MoReS4 (No. 187) / rev-vdW-DF2 / total magnetic moment per atom 0.07 μB per atom